1. MgPt2Al (No. 123): PET-OMAD-S (machine-learned potential) elastic stiffness constant C44 87.18 GPa, Poisson's ratio from the Hill-averaged bulk and shear moduli 0.308, longitudinal wave speed cL in a polycrystal 4.557 km s⁻¹, polycrystalline shear wave velocity 2.400 km s⁻¹, Debye temperature derived from elastic moduli 326.4 K
2. AgSbSn2 (No. 123): PET-OMat-S (machine-learned potential) incompressibility 51 GPa
3. WRu3Si4 (No. 146), same cell size and shape as WRu3Ge4: DFT (LDA) N(E) within ~0.2 eV of EF 0.651 states/eV per atom
4. Rb3ClI2 (P-3m1): hybrid DFT (HSE06) volume 46.2 A^3/atom
5. CaRh3Ga2 (No. 191): DFT (r2SCAN) E_form -0.70 eV atom⁻¹
6. Sn2Si3Ge3 (No. 6): DFT (r2SCAN) E_form 0.12 eV atom⁻¹
7. CaCdAsH (No. 186): DFT-PBEsol (remark: doubtful) mean high-frequency relative permittivity 9.647, polarization-averaged long-wavelength refractive index 3.106
8. HfS2 (hafnium(IV) sulfide) (No. 12): PET-OMat-S+D3(BJ) (machine-learned potential) E_form -1.64 eV atom⁻¹
9. Au5Al (No. 65): DFT (LDA) (remark: doubtful: it includes the strain energy of another functional's geometry) E_form -0.17 eV atom⁻¹
10. Cd3Hg2S4Te (No. 44), (100) plane strained biaxially by +1.5%: DFT-PBEsol lowest q = 0 optical phonon frequency ν_opt (minus sign if imaginary) 18.99 cm⁻¹
11. LiZrPtGa (No. 216): DFT (r2SCAN) mean high-frequency relative permittivity 16.38, polarization-averaged long-wavelength refractive index 4.047, birefringence (ne − no) 0.000
12. Cd2V2O7 (cadmium pyrovanadate) (No. 12): DFT (r2SCAN) Debye temperature derived from elastic moduli 348.9 K